Simulation summary

When an O atom (neighbours Ga at 1.87 Å (which has 5 O), Zn at 1.97 Å (4 O), In at 2.11 Å (6 O); 3.07 Å from the defect) at an O vacancy (charge 0; the missing O was bonded to 1 In, 1 Ga and 1 Zn; nearest metals In at 1.4 Å, Zn at 1.9 Å, Zn at 2.7 Å, Ga at 3.1 Å and In at 3.4 Å) in amorphous In-Ga-Zn oxide (In:Ga:Zn = 4:2:3) (1 eV broadening, energy scale calibrated to ZnO's measured peak) is calculated with r2SCAN with a full core hole (remark: not checked against measurements; a learned potential made the glass), the O K-edge XANES peak height (absolute cross section, peak 1 of 3) is 1.21 Mb, the O K-edge XAS intensity at the top of peak 2 of 3 (as a cross section) is 0.80 Mb and the oxygen K-edge X-ray absorption cross section at peak 3 of 3 is 0.75 Mb. We ran LAK with a full core hole on r2SCAN geometries on an O atom (neighbours Zn at 1.94 Å (which has 4 O), Zn at 1.98 Å (4 O), Zn at 2.02 Å (5 O), In at 2.13 Å (5 O)) in indium zinc oxide (amorphous, 1 In per 5 Zn) (defect-free, melt-quenched sample 2, broadened by 1 eV, energy scale aligned to the experimental peak of ZnO) (remark: not checked against measurements; a learned potential made the glass) and found that its O K-edge XANES peak height (absolute cross section, peak 1 of 3) is 0.95 Mb, its O K-edge XAS intensity at the top of peak 2 of 3 (as a cross section) is 0.87 Mb and its oxygen K-edge X-ray absorption cross section at peak 3 of 3 is 0.45 Mb. When an O atom (neighbours Ga at 1.85 Å (which has 4 O), Ga at 1.86 Å (5 O), Ga at 1.92 Å (5 O)) in amorphous Ga-Zn oxide (Ga:Zn = 5:1) (defect-free, quenched sample 5, 1 eV broadening, energy scale calibrated to ZnO's measured peak) is calculated with LAK with a full core hole on r2SCAN geometries (remark: not checked against measurements; a learned potential made the glass), the O K-edge XANES peak height (absolute cross section, peak 1 of 4) is 0.81 Mb, the O K-edge XAS intensity at the top of peak 2 of 4 (as a cross section) is 0.93 Mb, the oxygen K-edge X-ray absorption cross section at peak 3 of 4 is 0.64 Mb and the O K-edge absorption cross section at the 4th of 4 peaks is 0.61 Mb. When an O atom (neighbours Ga at 1.84 Å (which has 4 O), Zn at 1.97 Å (4 O), In at 2.08 Å (6 O)) in amorphous InGaZnO₄ quenched at 270 K/ps (defect-free, melt-quenched sample 6, broadened by 1 eV, energy scale aligned to the experimental peak of ZnO) is calculated with r2SCAN with a full core hole (remark: not checked against measurements; a learned potential made the glass), the O K-edge XANES peak height (absolute cross section, peak 1 of 3) is 1.07 Mb, the O K-edge XAS intensity at the top of peak 2 of 3 (as a cross section) is 0.68 Mb and the oxygen K-edge X-ray absorption cross section at peak 3 of 3 is 0.60 Mb. We ran r2SCAN with half a core hole on an O atom (neighbours Ga at 1.85 Å (which has 4 O), Zn at 2.00 Å (3 O), In at 2.05 Å (5 O), Zn at 2.42 Å (6 O); 2.78 Å from the defect) at an O vacancy (charge 0; the missing O was bonded to 1 In and 2 Zn; nearest metals Zn at 1.7 Å, Zn at 1.8 Å, In at 1.8 Å, In at 3.2 Å and Ga at 3.5 Å) in amorphous mixed oxide of indium, gallium and zinc in the atomic proportions 3:1:2 (convolved with a 1 eV broadening function, energies calibrated on the observed peak of ZnO) (remark: not checked against measurements; a learned potential made the glass) and found that its O K-edge XANES peak height (absolute cross section, peak 1 of 2) is 1.16 Mb and its O K-edge XAS intensity at the top of peak 2 of 2 (as a cross section) is 0.81 Mb. We ran r2SCAN with half a core hole on an O atom (neighbours Ga at 1.89 Å (which has 5 O), Zn at 2.07 Å (5 O), Zn at 2.09 Å (4 O), In at 2.14 Å (5 O)) in amorphous mixed oxide of indium, gallium and zinc in the atomic proportions 2:1:1 (defect-free, melt-quenched sample 6, broadened by 1 eV, energy scale aligned to the experimental peak of ZnO) (remark: not checked against measurements; a learned potential made the glass) and found that its O K-edge XANES peak height (absolute cross section, peak 1 of 2) is 1.16 Mb and its O K-edge XAS intensity at the top of peak 2 of 2 (as a cross section) is 1.09 Mb. When an O atom (neighbours Ga at 1.87 Å (which has 5 O), Ga at 1.95 Å (6 O), Ga at 2.06 Å (6 O), Ga at 2.09 Å (5 O)) in indium gallium oxide (amorphous, 1 In per 5 Ga) (defect-free, melt-quenched sample 2, broadened by 1 eV, energy scale aligned to the experimental peak of ZnO) is calculated with r2SCAN with half a core hole (remark: not checked against measurements; a learned potential made the glass), the O K-edge XANES peak height (absolute cross section, peak 1 of 3) is 1.07 Mb, the O K-edge XAS intensity at the top of peak 2 of 3 (as a cross section) is 1.00 Mb and the oxygen K-edge X-ray absorption cross section at peak 3 of 3 is 1.09 Mb. When an O atom (neighbours Ga at 1.86 Å (which has 4 O), Ga at 1.88 Å (4 O), Ga at 1.92 Å (4 O)) in amorphous mixed oxide of indium, gallium and zinc in the atomic proportions 1:4:1 (defect-free, melt-quenched sample 2, broadened by 1 eV, energy scale aligned to the experimental peak of ZnO) is calculated with LAK with a full core hole on r2SCAN geometries (remark: not checked against measurements; a learned potential made the glass), the O K-edge XANES peak height (absolute cross section, peak 1 of 3) is 1.13 Mb, the O K-edge XAS intensity at the top of peak 2 of 3 (as a cross section) is 0.97 Mb and the oxygen K-edge X-ray absorption cross section at peak 3 of 3 is 0.53 Mb. When an O atom (neighbours Ga at 1.81 Å (which has 4 O), Ga at 1.88 Å (5 O), In at 2.10 Å (6 O); 3.44 Å from the defect) at an O vacancy (charge 0; the missing O was bonded to 3 In and 1 Ga; nearest metals In at 1.9 Å, In at 2.1 Å, In at 2.4 Å, Ga at 2.4 Å and Ga at 3.7 Å) in amorphous mixed oxide of indium, gallium and zinc in the atomic proportions 3:2:1 (convolved with a 1 eV broadening function, energies calibrated on the observed peak of ZnO) is calculated with LAK with a full core hole on r2SCAN geometries (remark: not checked against measurements; a learned potential made the glass; it may ionize in a larger cell), the O K-edge XANES peak height (absolute cross section, peak 1 of 4) is 0.83 Mb, the O K-edge XAS intensity at the top of peak 2 of 4 (as a cross section) is 0.80 Mb, the oxygen K-edge X-ray absorption cross section at peak 3 of 4 is 0.91 Mb and the O K-edge absorption cross section at the 4th of 4 peaks is 0.34 Mb. We ran r2SCAN with half a core hole on an O atom (neighbours Ga at 1.88 Å (which has 5 O), Zn at 1.93 Å (4 O), In at 2.13 Å (5 O); 1.88 Å from the defect) at an O vacancy (charge +2; the missing O was bonded to 2 In and 1 Zn; nearest metals Zn at 2.2 Å, In at 2.3 Å, In at 2.9 Å, Ga at 3.0 Å and In at 3.6 Å) in amorphous mixed oxide of indium, gallium and zinc in the atomic proportions 10:1:1 (convolved with a 1 eV broadening function, energies calibrated on the observed peak of ZnO) (remark: not checked against measurements; a learned potential made the glass) and found that its O K-edge XANES peak height (absolute cross section, peak 1 of 5) is 1.34 Mb, its O K-edge XAS intensity at the top of peak 2 of 5 (as a cross section) is 0.94 Mb, its oxygen K-edge X-ray absorption cross section at peak 3 of 5 is 0.68 Mb, its O K-edge absorption cross section at the 4th of 5 peaks is 0.62 Mb and its O K-edge absorption cross section at the 5th of 5 peaks is 0.49 Mb. When an O atom (neighbours Zn at 2.02 Å (which has 4 O), Zn at 2.06 Å (4 O), Zn at 2.09 Å (4 O), In at 2.12 Å (5 O); 2.34 Å from the defect) at an O vacancy (charge +2; the missing O was bonded to 3 In and 2 Zn; nearest metals Zn at 2.2 Å, In at 2.4 Å, In at 2.4 Å, Zn at 2.4 Å and In at 2.6 Å) in amorphous In-Zn oxide (In:Zn = 1:2) (1 eV broadening, energy scale calibrated to ZnO's measured peak) is calculated with r2SCAN with half a core hole (remark: not checked against measurements; a learned potential made the glass), the O K-edge XANES peak height (absolute cross section, peak 1 of 3) is 1.33 Mb, the O K-edge XAS intensity at the top of peak 2 of 3 (as a cross section) is 0.77 Mb and the oxygen K-edge X-ray absorption cross section at peak 3 of 3 is 0.64 Mb. We ran r2SCAN with half a core hole on the mean spectrum of 8 random O atoms in amorphous In-Ga-Zn oxide (In:Ga:Zn = 2:1:3) (defect-free, quenched sample 7, 1 eV broadening, energy scale calibrated to ZnO's measured peak) (remark: not checked against measurements; a learned potential made the glass) and found that its O K-edge XANES peak cross-section (only peak) is 0.99 Mb. We ran LAK with a full core hole on r2SCAN geometries on an O atom (neighbours Ga at 1.82 Å (which has 4 O), Ga at 1.97 Å (5 O), Ga at 2.11 Å (5 O), Ga at 2.24 Å (5 O)) in gallium zinc oxide (amorphous, 2 Ga per 1 Zn) (defect-free, melt-quenched sample 5, broadened by 1 eV, energy scale aligned to the experimental peak of ZnO) (remark: not checked against measurements; a learned potential made the glass) and found that its O K-edge XANES peak height (absolute cross section, peak 1 of 3) is 0.91 Mb, its O K-edge XAS intensity at the top of peak 2 of 3 (as a cross section) is 1.01 Mb and its oxygen K-edge X-ray absorption cross section at peak 3 of 3 is 0.31 Mb. When an O atom (neighbours Ga at 1.87 Å (which has 4 O), Ga at 1.94 Å (5 O), In at 2.29 Å (6 O)) in amorphous mixed oxide of indium, gallium and zinc in the atomic proportions 2:3:1 (defect-free, melt-quenched sample 5, broadened by 1 eV, energy scale aligned to the experimental peak of ZnO) is calculated with LAK with a full core hole on r2SCAN geometries (remark: not checked against measurements; a learned potential made the glass), the O K-edge XANES peak height (absolute cross section, peak 1 of 4) is 1.26 Mb, the O K-edge XAS intensity at the top of peak 2 of 4 (as a cross section) is 0.71 Mb, the oxygen K-edge X-ray absorption cross section at peak 3 of 4 is 0.67 Mb and the O K-edge absorption cross section at the 4th of 4 peaks is 0.39 Mb. When an O atom (of a hydroxyl; neighbours In at 2.19 Å (which has 6 O), In at 2.24 Å (6 O), In at 2.48 Å (6 O); H at 0.979 Å; 0.98 Å from the defect) at interstitial H (charge +1; as a hydroxyl; nearest metals In at 2.5 Å, In at 2.7 Å, In at 2.9 Å, In at 3.0 Å and In at 3.1 Å) in indium gallium oxide (amorphous, 3 In per 1 Ga) (convolved with a 1 eV broadening function, energies calibrated on the observed peak of ZnO) is calculated with LAK with a full core hole on r2SCAN geometries (remark: not checked against measurements; a learned potential made the glass), the O K-edge XANES peak height (absolute cross section, peak 1 of 3) is 1.35 Mb, the O K-edge XAS intensity at the top of peak 2 of 3 (as a cross section) is 0.66 Mb and the oxygen K-edge X-ray absorption cross section at peak 3 of 3 is 0.73 Mb. When an O atom (neighbours Ga at 1.83 Å (which has 4 O), Ga at 1.86 Å (4 O), Zn at 1.99 Å (4 O)) in amorphous mixed oxide of indium, gallium and zinc in the atomic proportions 1:3:2 (defect-free, melt-quenched sample 8, broadened by 1 eV, energy scale aligned to the experimental peak of ZnO) is calculated with r2SCAN with a full core hole (remark: not checked against measurements; a learned potential made the glass), the O K-edge XANES peak height (absolute cross section, peak 1 of 3) is 1.16 Mb, the O K-edge XAS intensity at the top of peak 2 of 3 (as a cross section) is 0.95 Mb and the oxygen K-edge X-ray absorption cross section at peak 3 of 3 is 0.47 Mb. We ran r2SCAN with a full core hole on an O atom (neighbours In at 2.04 Å (which has 5 O), In at 2.07 Å (6 O), In at 2.11 Å (5 O)) in amorphous In-Zn oxide (In:Zn = 5:1) (defect-free, quenched sample 5, rearranged to a lower form, 1 eV broadening, energy scale calibrated to ZnO's measured peak) (remark: not checked against measurements; a learned potential made the glass) and found that its O K-edge XANES peak height (absolute cross section, peak 1 of 4) is 0.80 Mb, its O K-edge XAS intensity at the top of peak 2 of 4 (as a cross section) is 0.62 Mb, its oxygen K-edge X-ray absorption cross section at peak 3 of 4 is 0.59 Mb and its O K-edge absorption cross section at the 4th of 4 peaks is 0.56 Mb. We ran r2SCAN with half a core hole on an O atom (neighbours Ga at 1.82 Å (which has 4 O), Ga at 1.85 Å (4 O), In at 2.16 Å (6 O); 3.89 Å from the defect) at an O vacancy (charge +2; the missing O was bonded to 1 In and 2 Ga; nearest metals Ga at 2.1 Å, Ga at 2.2 Å, In at 2.9 Å, In at 3.3 Å and Ga at 3.4 Å) in indium gallium oxide (amorphous, 1 In per 2 Ga) (convolved with a 1 eV broadening function, energies calibrated on the observed peak of ZnO) (remark: not checked against measurements; a learned potential made the glass) and found that its O K-edge XANES peak height (absolute cross section, peak 1 of 4) is 1.07 Mb, its O K-edge XAS intensity at the top of peak 2 of 4 (as a cross section) is 0.94 Mb, its oxygen K-edge X-ray absorption cross section at peak 3 of 4 is 0.93 Mb and its O K-edge absorption cross section at the 4th of 4 peaks is 1.08 Mb. When an O atom (neighbours In at 2.04 Å (which has 5 O), In at 2.12 Å (6 O), In at 2.23 Å (6 O), Zn at 2.25 Å (5 O); 3.05 Å from the defect) at an O vacancy (charge +2; the missing O was bonded to 2 In, 1 Ga and 1 Zn; nearest metals In at 2.3 Å, Zn at 2.5 Å, Ga at 2.8 Å, In at 2.8 Å and Ga at 3.0 Å) in amorphous mixed oxide of indium, gallium and zinc in the atomic proportions 1:1:2 (convolved with a 1 eV broadening function, energies calibrated on the observed peak of ZnO) is calculated with r2SCAN with half a core hole (remark: not checked against measurements; a learned potential made the glass), the O K-edge XANES peak height (absolute cross section, peak 1 of 3) is 0.91 Mb, the O K-edge XAS intensity at the top of peak 2 of 3 (as a cross section) is 0.90 Mb and the oxygen K-edge X-ray absorption cross section at peak 3 of 3 is 0.76 Mb. When an O atom (neighbours Zn at 1.92 Å (which has 4 O), Zn at 1.94 Å (4 O), Zn at 1.95 Å (4 O), Zn at 2.19 Å (4 O)) in indium zinc oxide (amorphous, 1 In per 3 Zn) (defect-free, melt-quenched sample 6, broadened by 1 eV, energy scale aligned to the experimental peak of ZnO) is calculated with LAK with a full core hole on r2SCAN geometries (remark: not checked against measurements; a learned potential made the glass), the O K-edge XANES peak height (absolute cross section, peak 1 of 4) is 0.95 Mb, the O K-edge XAS intensity at the top of peak 2 of 4 (as a cross section) is 0.95 Mb, the oxygen K-edge X-ray absorption cross section at peak 3 of 4 is 0.52 Mb and the O K-edge absorption cross section at the 4th of 4 peaks is 0.48 Mb. When an O atom (neighbours Ga at 1.94 Å (which has 4 O), Zn at 2.01 Å (4 O), Zn at 2.04 Å (4 O), Ga at 2.14 Å (4 O); 2.61 Å from the defect) at an O vacancy (charge 0; the missing O was bonded to 3 Ga; nearest metals Ga at 1.6 Å, Ga at 1.7 Å, Ga at 2.4 Å, Zn at 3.0 Å and Zn at 3.4 Å) in gallium zinc oxide (amorphous, 1 Ga per 1 Zn) (convolved with a 1 eV broadening function, energies calibrated on the observed peak of ZnO) is calculated with r2SCAN with half a core hole (remark: not checked against measurements; a learned potential made the glass), the O K-edge XANES peak height (absolute cross section, peak 1 of 2) is 1.45 Mb and the O K-edge XAS intensity at the top of peak 2 of 2 (as a cross section) is 0.82 Mb. We ran r2SCAN with half a core hole on an O atom (neighbours In at 2.09 Å (which has 4 O), In at 2.12 Å (5 O), Zn at 2.17 Å (4 O), In at 2.18 Å (5 O); 2.32 Å from the defect) at an O vacancy (charge +2; the missing O was bonded to 2 In, 1 Ga and 1 Zn; nearest metals Ga at 2.1 Å, Zn at 2.4 Å, In at 2.4 Å, In at 2.7 Å and Ga at 3.0 Å) in amorphous mixed oxide of indium, gallium and zinc in the atomic proportions 2:1:2 (convolved with a 1 eV broadening function, energies calibrated on the observed peak of ZnO) (remark: not checked against measurements; a learned potential made the glass; includes a lasting rearrangement of the glass) and found that its O K-edge XANES peak height (absolute cross section, peak 1 of 4) is 1.04 Mb, its O K-edge XAS intensity at the top of peak 2 of 4 (as a cross section) is 1.00 Mb, its oxygen K-edge X-ray absorption cross section at peak 3 of 4 is 0.77 Mb and its O K-edge absorption cross section at the 4th of 4 peaks is 0.54 Mb. When an O atom (neighbours Ga at 1.87 Å (which has 4 O), Ga at 1.92 Å (5 O), In at 2.10 Å (6 O); 2.48 Å from the defect) at an O vacancy (charge +2; the missing O was bonded to 1 In and 2 Ga; nearest metals Ga at 2.1 Å, In at 2.2 Å, Ga at 2.6 Å, Ga at 2.8 Å and In at 3.6 Å) in indium gallium oxide (amorphous, 2 In per 1 Ga) (convolved with a 1 eV broadening function, energies calibrated on the observed peak of ZnO) is calculated with r2SCAN with a full core hole (remark: not checked against measurements; a learned potential made the glass; includes a lasting rearrangement of the glass), the O K-edge XANES peak height (absolute cross section, peak 1 of 3) is 1.37 Mb, the O K-edge XAS intensity at the top of peak 2 of 3 (as a cross section) is 0.65 Mb and the oxygen K-edge X-ray absorption cross section at peak 3 of 3 is 0.63 Mb. We ran LAK with a full core hole on r2SCAN geometries on an O atom (neighbours Zn at 1.95 Å (which has 4 O), Zn at 1.97 Å (4 O), Zn at 2.00 Å (4 O), Zn at 2.14 Å (4 O)) in amorphous Ga-Zn oxide (Ga:Zn = 1:5) (defect-free, quenched sample 5, 1 eV broadening, energy scale calibrated to ZnO's measured peak) (remark: not checked against measurements; a learned potential made the glass) and found that its O K-edge XANES peak height (absolute cross section, peak 1 of 4) is 0.94 Mb, its O K-edge XAS intensity at the top of peak 2 of 4 (as a cross section) is 0.83 Mb, its oxygen K-edge X-ray absorption cross section at peak 3 of 4 is 0.57 Mb and its O K-edge absorption cross section at the 4th of 4 peaks is 0.54 Mb.